| Formula | Space group | experiment | Functional | Calculated band gap Eg [eV] |
|---|---|---|---|---|
| KAlSi3O8 | P-1, No. 2 | - | hybrid DFT (HSE06) | 6.83 |
| Rb3LaY2S6 | C2/m | - | hybrid DFT (HSE06) | 3.34 |
| Ca8Mg | I4/mmm, No. 139 | - | DFT (r2SCAN) | 0.00 |
| LaI2F | R3m, No. 160 | - | hybrid DFT (HSE06) | 3.71 |
| K2CeAg2Se4 | C2/m, No. 12 | - | r²SCAN+rVV10 | 0.39 |
| TlAcSeS | R3m, No. 160 | - | hybrid DFT (HSE06) | 2.61 |
| TiNbRhIr | I-4m2, No. 119 | - | DFT (r2SCAN) | 0.00 |
| Eu4B4O11F2 | C2/c, No. 15 | - | DFT (r2SCAN) | 0.31 |
| SrFe2(PO4)2·2H2O | C2/m, No. 12 | - | hybrid DFT (HSE06) | 4.13 |
| Rb4EuBr6 | R-3c, No. 167 | - | r²SCAN+rVV10 | 1.06 |
| KMgCl3 | Pnma | - | hybrid DFT (HSE06) | 6.13 |
| AgAuTe2Se2 | P2/c | - | hybrid DFT (HSE06) | 0.00 |
| Ba2SbAs | Cm, No. 8 | - | hybrid DFT (HSE06) | 0.28 |
| Tl2GeSe3 | P-1, No. 2 | band gap = 1.7 eV (triclinic) | hybrid DFT (HSE06) | 1.60 |
| Na3Y(BO3)2 | P21/c, No. 14 | - | hybrid DFT (HSE06) | 5.57 |
| augelite (Al2(PO4)(OH)3) | - | - | hybrid DFT (HSE06) | 7.40 |